Task: estimate the HSE06 result for RbNaZnS2 [C2/c, #15].
Answer: computed band gap 3.46 eV

Task: estimate the HSE06 result for Sc3InAl2N6 [P3m1, #156].
Answer: computed band gap 1.61 eV

Task: estimate the DD-PBE0 result for CsKSb2SSe3 [P1].
Answer: computed band gap 2.70 eV

Task: estimate the vdW-DF-C09 result for La6P2SeS3 [C2, #5].
Answer: computed band gap 0.00 eV

Task: estimate the optPBE-vdW result for AlNiCu2 [Pmm2] (on the lattice of IrNiCu2).
Answer: computed band gap 0.00 eV

Task: estimate the HISS+SOC result for HfV2C3 [P-3m1, #164].
Answer: computed band gap 0.00 eV

Q: What does LDA (VWN) give for BaMg2AuAg [Fmm2, #42]?
A: The computed band gap is 0.00 eV.

Q: What does DD-r²SCANH give for Rb4HClBr2 [P2/m]?
A: The computed band gap is 6.44 eV.

Task: estimate the HSE06 result for LiBaGaSb2 [I-4m2, #119].
Answer: computed band gap 0.28 eV

Task: estimate the B3PW91 result for CaCdSi2N4 [I-4, #82] (on the lattice of CaZnSi2N4).
Answer: computed band gap 4.31 eV

Q: What does AM05 give for LaGaF6 [R-3] (on the lattice of LaRhF6) (remark: doubtful: it relaxed to a cell whose proportions differ from the given one's by over 8%)?
A: The computed band gap is 6.57 eV.

Task: estimate the evGW0@r²SCAN result for beta-Ga2O3 [C2/m].
Answer: computed band gap 4.72 eV
In experiments on it, the band gap is 4.9 eV (bulk).

Task: estimate the HISS+SOC result for Hf2ZrSnSe8 [P3m1].
Answer: computed band gap 1.12 eV

Q: What does r²SCAN+D3(BJ)-ATM give for SrAuO2 [C2/m, #12]?
A: The computed band gap is 1.83 eV.

Task: estimate the PBEsol result for TiNiPtAl [F-43m, #216].
Answer: computed band gap 0.00 eV

Task: estimate the r2SCAN result for Fe2CoIr6 [P-31m] (+4.5% biaxial strain in the (0001) plane, other dimensions held).
Answer: computed band gap 0.00 eV

Q: What does DD-r²SCANH give for MgZn3Se2STe [Pm, #6]?
A: The computed band gap is 2.57 eV.

Q: What does HSE06 give for Sc2Se2Te [R3m, #160]?
A: The computed band gap is 1.05 eV.

Task: estimate the HSE06 result for SrLaAuSTe2 [Cmcm, #63] (-0.8% biaxial strain in the (001) plane).
Answer: computed band gap 1.47 eV

Task: estimate the RS-DDH result for CsNaMg2AsP [Imm2, #44].
Answer: computed band gap 1.82 eV

Task: estimate the HSE12 result for HgBeZn2S4 [R3m].
Answer: computed band gap 2.38 eV

Q: What does B3LYP+SOC give for Mg2As2S4BrCl [Cm, #8] (on the lattice of Mg2Sb2S4BrCl)?
A: The computed band gap is 2.09 eV.

Task: estimate the r²SCAN+D3(BJ) result for wolframite indium orthoniobate (at 8 GPa).
Answer: computed band gap 3.94 eV

Q: What does r²SCAN0 give for InAl5Sb6 [R3, #146]?
A: The computed band gap is 2.25 eV.

Task: estimate the WC result for delafossite copper indium oxide [R-3m, #166] (+1.2% shear strain between [0001] and [1-100]).
Answer: computed band gap 0.27 eV

Task: estimate the HSE06 result for CaTiN2 [Pmmn, #59].
Answer: computed band gap 1.75 eV

Q: What does HSE06 give for BaGeAs2O8 [C2/m, #12]?
A: The computed band gap is 5.05 eV.

Q: What does WC give for Ag2ZnSnTe4 [I-4, #82]?
A: The computed band gap is 0.00 eV.

Q: What does HSE06 give for Na2SrPbI6 [R3]?
A: The computed band gap is 4.18 eV.

Q: What does QSGW give for ZnHfN2 [P3m1] (at 15 GPa)?
A: The computed band gap is 3.74 eV.

Task: estimate the HSE06 result for Pb3SnSe2S2 [C2/m, #12].
Answer: computed band gap 0.58 eV

Q: What does PBEsol+D3(BJ)+SOC give for LiGaGe-type lithium zinc antimonide?
A: The computed band gap is 0.16 eV.